First-principles data

| formula | symmetry | theory | remark | E_f [eV atom⁻¹] |
|---|---|---|---|---|
| PdGe (palladium monogermanide) | R-3m | r²SCAN | - | -0.21 |
| CHfSZr | P6_3mc | rev-vdW-DF2 | doubtful: it includes the strain energy of another functional's geometry | -1.56 |